| formula | space group | system | functional | remark | upper bound on the migration barrier (within the (001) plane) [eV] |
|---|---|---|---|---|---|
| MoC (molybdenum monocarbide) | P-6m2, no. 187 | Co diffusion via vacancies, on C's site, paired with a vacancy of C | HSE06 on r2SCAN geometries | not checked against measurements; activation energies built on it missed their lab check | 2.66 |